Simulation summary

Crystal	Symmetry	Case	Functional	Remark	Result	experimental value
cinnabar cadmium(II) telluride	-	applied [11-20]–[1-100] shear of +1.5%	B3PW91	doubtful	calculated smallest direct gap 1.339 eV	unstrained CdTe (sphalerite, F-43m): band gap 1.5 eV (at Γ)
C5N4	R3c	-	DD-RSH-CAM	-	calculated smallest direct gap 9.732 eV	-
C6H6GaIO2	P-1	-	HSE03	-	calculated smallest direct gap 4.081 eV	-
SnIBr2	C2/m, No. 12	-	DFT-LDA	-	calculated smallest direct gap 1.939 eV	-
Pb2ZnO2Cl2	C2/m, No. 12	constrained to the Sn2ZnO2Cl2 lattice	HSE06 hybrid DFT	-	calculated smallest direct gap 3.826 eV	-
AgBC4N4	P-43m	+0.8% uniaxial strain along [001]	DFT (PBEsol)	-	calculated smallest direct gap 4.248 eV	-
CsLiZrF6	P312	+3% biaxial strain in the (0001) plane, other dimensions held	DSH	-	calculated smallest direct gap 13.14 eV	-
PbTaNO2	P4mm, No. 99	-	HSE06 hybrid DFT	-	calculated smallest direct gap 2.731 eV; hole mass (harmonic mean over directions) 0.351 m_e	-